MgZnTc2O6 (space group R3) by r2SCAN -> cell volume per atom 11 Å³/atom
C14H6N6Se (space group P-1) by G0W0@r²SCAN, before the exciton -> calculated QP gap Eg (G₀W₀, no e–h interaction) 1.75 eV
IrOsTi3 (space group P4/mmm), NM calculation by r2SCAN -> mass density 11.63 g/cm3, cohesive energy 6.62 eV per atom, electronic density of states at the Fermi level N(EF) 0.373 per eV per atom
ordered CoIn0.5Al0.5O3 (space group P21/c) by r²SCAN+U -> mass density 6.31 g/cm3, energy above the convex hull of competing phases 59 meV atom⁻¹
Cu2FeS3 (space group Imm2) by r2SCAN -> cell volume per atom 18 Å³/atom
B6F40Mg3Si4 (space group C2) by G0W0@r²SCAN, before the exciton -> calculated QP gap Eg (G₀W₀, no e–h interaction) 14.05 eV
Al2O7V2 (space group P-1) by r2SCAN -> mass density 4.32 g/cm3, energy above the convex hull of competing phases 55 meV atom⁻¹, cohesive energy 6.20 eV per atom
Be3Bi2Cl12 (space group Amm2) by rev-vdW-DF2 -> formation energy from the elements -1.3 eV per atom
AuCrF3 (space group Cm) by r²SCAN+U -> maximum magnetic moment on an individual atom 2.53 Bohr magnetons, Js 0.00 T, spin polarization ratio at the Fermi energy (absolute value) 0.00 %, lowest energy among non-FM spin configurations, referenced to FM -56 meV per magnetic atom
Cu2Ge2RhSi2Ti2 (space group Pnma) by r2SCAN -> cell volume per atom 14 Å³/atom
AlFe4La2Si3 (space group Amm2), NM calculation by r2SCAN -> formation energy from the elements -0.3 eV per atom
CoNi2P2 (space group P-3m1) by the learned potential PET-OMATPES, at its own relaxed structure and not DFT's -> V0 (MLIP-relaxed structure) 12.74 Å³/atom, MLIP formation energy (MLIP-relaxed structures) -0.382 eV per atom, formation energy with respect to competing phases, with relaxations and energies from the same ML interatomic potential 129 meV atom⁻¹